Simulation summary

| compound | symmetry | system | theory | remark | Seebeck coefficient at 900 K (doping 1e+18 per cm³) [μV/K] | Seebeck coefficient at 900 K (doping 1e+19 per cm³) [μV/K] | Seebeck coefficient at 900 K (doping 1e+20 per cm³) [μV/K] | Seebeck coefficient at 900 K (doping 1e+21 per cm³) [μV/K] |
|---|---|---|---|---|---|---|---|---|
| trigonal PdNa2C2 | P-3m1, #164 | electrons as charge carriers | HSE06 + SOC | - | -578 | -381 | -194 | -62 |
| monoclinic Sr5As2P6 | C2/m, #12 | mobile holes (h⁺) | r2SCAN + SOC | The undoped crystal's own electrons and holes change the coefficient by 10 μV/K or more up to 10¹⁸ per cm³ at 900 K, and the second set's often at heavier doping and lower temperature too. Those values hang on the gap, and on giving electrons and holes the same relaxation time. r2SCAN usually makes a gap too narrow. HSE06 gives these bands a gap of 1.70 eV | 701 | 519 | 324 | 148 |